Calculated properties

Calculations on a thin (010)-oriented layer of BeHg₄Te₅ (thickness: approx. 9 Å, indexing: ordered cell, substitution: Se for outermost Te) with PBEsol yield a mean distance to the nearest neighbour of 2.532 Å, a height between the outermost atoms of 6.804 Å and a distance from a replaced site to the nearest atom of the rest of the film of 2.185 Å.